compound  symmetry  case  functional  result
Ti4Rh5Al  P4/mmm  (110) facet, 6.2 Å slab  GGA-PBEsol  work function 4.40 eV
Li4SSe  P4/mmm  (101) facet, 6.7 Å slab  HSE  electron affinity 1.13 eV